Task: estimate the GGA-PBEsol result for a thin film exposing the (110) face of TaC (thickness ~8 Å, Ti replacing the outermost Ta atoms).
Answer: mean NN distance 2.006 Å, vertical height h between the lowest and highest atoms 6.664 Å and nearest-neighbour separation between a substitutional atom and the host film 1.973 Å

Q: What does r²SCAN give for the tetragonal TaSiAs (100) surface (space group P4/nmm, #129) (10.4 Å thin film)?
A: The mean NN distance is 2.575 Å, the slab thickness between the outermost nuclei is 8.747 Å and the shortest interatomic distance d_min is 2.452 Å.

Task: estimate the GGA-PBEsol result for the rhombohedral Co2Ni2Cu (10-11) surface (space group R-3m, #166) (8.5 Å thin film).
Answer: mean NN distance 2.381 Å, slab thickness between the outermost nuclei 7.695 Å and shortest interatomic distance d_min 2.325 Å

Task: estimate the GGA-PBEsol result for the (101) surface of RuCuAl4 (space group P4/mmm) (6.7 Å film).
Answer: mean NN distance 2.440 Å, slab thickness between the outermost nuclei 4.590 Å and shortest interatomic distance d_min 2.414 Å

Q: What does GGA-PBEsol give for the (11-20) surface of K4ZnPAs (space group R3m) (11.3 Å film)?
A: The mean NN distance is 2.776 Å, the slab thickness between the outermost nuclei is 8.651 Å and the shortest interatomic distance d_min is 2.193 Å.

Task: estimate the GGA-PBEsol result for the (110) surface of RuIr (space group P4/mmm) (9.5 Å film).
Answer: mean NN distance 2.620 Å, slab thickness between the outermost nuclei 7.451 Å and shortest interatomic distance d_min 2.598 Å

Q: What does GGA-PBE give for the orthorhombic Ge2N2O (010) surface (space group Cmc21, #36) (8.8 Å thin film)?
A: The mean NN distance is 1.799 Å, the slab thickness between the outermost nuclei is 7.379 Å and the shortest interatomic distance d_min is 1.750 Å.

Task: estimate the GGA-PBEsol result for the monoclinic PdNiGe2 (010) surface (space group P21/m, #11) (7.0 Å thin film).
Answer: mean NN distance 2.347 Å, slab thickness between the outermost nuclei 5.167 Å and shortest interatomic distance d_min 2.278 Å